- K2Na2Cd4Bi3As (space group I4mm): DFT (LDA) (remark: doubtful: it includes the strain energy of another functional's geometry) formation energy referenced to the P4mm phases of KNaCd2Bi2 and KNaCd2As2 15.21 meV/atom
- KNaCd2BiAs (space group Imm2): hybrid DFT (HSE06) (remark: doubtful: it includes the strain energy of another functional's geometry) formation energy referenced to the P4mm phases of KNaCd2Bi2 and KNaCd2As2 13.99 meV/atom